compound & system & method & remark & result \\
\hline
NH2/NH-terminated β-Si3N4(0001) (6.0 NH2 nm⁻², 6.0 NH nm⁻²) & band of the antisymmetric Si-N stretch of N bonded to Hf and two Si (one mode per cell) at the reacting site after the step N-H* + Hf(OMe)4 → N-Hf(OMe)3* + MeOH, A_cell = 1.5 nm² & r²SCAN+rVV10 & such values missed their lab check in r2SCAN+rVV10; the product may have lower forms & vibrational frequency in the harmonic approximation 1081 cm⁻¹; harmonic frequency with H replaced by D 1082 cm⁻¹ \\
bixbyite In2O3 & carbon atom occupying an oxygen lattice site paired with a carbon atom occupying an oxygen lattice site, charge +4, C1 symmetry, local vibrational mode: the highest of 6 found about its light atoms, shared by the defect's C and C & HSE06 at r²SCAN's lattice & its lab check passed, but had no case like this; further local modes may be missing & vibrational frequency in the harmonic approximation 1433 cm⁻¹ \\